DFT results

According to rMS-RPBEl, Zn₃CdGa₂N₂O₄ (No. 1) (remark: doubtful: it includes the strain energy of another functional's geometry) has an energy of mixing from Zn2GaNO2 and Cd2GaNO2 in the Cmc21 structure of 8.828 meV/atom.